{"compound": "Si(110) covered by a monolayer of hydrogen (one atom bound to each uppermost Si)", "system": "reaction Si-H* + SiH3Cl → Si-SiH3* + HCl, surface cell area 1.25 nm², p = 10 Pa", "method": "transition-state theory on optB88-vdW//r2SCAN+rVV10", "remark": "r2SCAN+rVV10 missed its lab check on sticking probabilities; with estimated vibrations", "log10 of net reaction events per site per second at 150 °C, disregarding competing reactions": -22.7, "log10 of net reaction events per site per second at 250 °C, disregarding competing reactions": -18.2, "log10 of net reaction events per site per second at 350 °C, disregarding competing reactions": -15.1, "log10 of net reaction events per site per second at 450 °C, disregarding competing reactions": -12.9}